r2SCAN, against HSE06's band edges run on CuTaO₃ [No. 167], H interstitial finished: formation energy of H_i⁺ at the VBM = -0.18 eV